Calculated properties

S substituting for Al at the Σ5 (310)[001] symmetric tilt grain boundary in CsCl-type RhAl, one solute atom per 0.84 nm² by PBEsol (remark: not checked against measurements) => energy of the solute at its most stable segregation site minus that on a substitutional site in bulk RhAl -1.83 eV
Al-site Rh at the coincidence interface of RhAl(110) on O-terminated α-quartz SiO₂(0001), Γ = 1/1.25 nm⁻² (antisite atoms), 10:6 surface-cell registry, azimuthal rotation 0°, SiO₂ strained 0.9% and -1.1% by r²SCAN (remark: not checked against measurements; an idealized interface, with no sites tried inside the SiO2; the partner has distorted) => energy of the solute at its most stable segregation site minus that on a substitutional site in bulk RhAl 0.33 eV